When a freestanding HfO2 membrane with (101) faces and 8 cation layers, derived from the polar oIII polymorph (Pca2_1) (polar axis ∥ c, 1 O removed and 1 NH put in instead at each surface of a 36 Å² cell) is calculated with one-shot HSE06 on r²SCAN+rVV10 orbitals and geometries (remark: not checked against measurements), the energy of the uncleaved crystal above the bulk monoclinic phase (space group P21/c) is 71.9 meV per cation. We ran r²SCAN+rVV10 on a freestanding Hf0.5Zr0.5O2 membrane with (111) faces and 5 cation layers, derived from the polar oIII polymorph (Pca2_1) (P ∥ c, alternating Hf/Zr planes, 1×2 cell, 3 adsorbed F⁻ (+ face) and 3 O → F (− face) per 91 Å²) (remark: not checked against measurements) and found that its energy of the uncleaved crystal above the bulk monoclinic phase (space group P21/c) is 38.7 meV per cation, its vacuum-level shift on going from the negatively to the positively polarised face is 0.60 eV and its ionisation potential shift relative to the clean slab (measured from the bulk valence band maximum, averaged over the two faces) is -0.38 eV. We ran LDA on r²SCAN+rVV10 geometries on a free-standing (111) film of 5 cation layers cut from cubic P-43m ZrO2 (with 2 H2O taken up on each face per 45 Å² cell) (remark: not checked against measurements) and found that its energy of the uncleaved crystal above the bulk monoclinic phase (space group P21/c) is 65.1 meV per cation.